- MgO, (Sc_Mg + Va_O) complex, charge 0, spin 1/2, about C2v symmetry, nucleus: Mg with 5 O at 2.07 to 2.14 Å, 2.93 Å from the atom with the most spin, mean of 2 alike: DD-PBE0 on HSE06 geometries ²⁵Mg NQCC -3.33 MHz, spin density integrated over the atom's Voronoi cell 0.076 electrons